OH-terminated α-cristobalite SiO₂(101) bearing 4.9 single Si–OH groups per square nanometer, C atom (in C7H19HfN2O; bonded to 2 H, N and C; one of 2 alike) of the adsorbed product of the step O-Hf(NEtMe)3* + MeOH → O-Hf(NEtMe)2(OMe)* + HNEtMe (earlier: Hf(NEtMe)4 binds at O-H and loses NEtMe as HNEtMe), θ = 0.61 nm⁻²
functional: r²SCAN ΔSCF on r²SCAN+rVV10 geometries
remark: its lab check passed, but had no case like this; the product may have lower forms
core-level C 1s binding energy (from the vacuum level of the adsorbate-free surface, calibrated to one measured line): 290.53 eV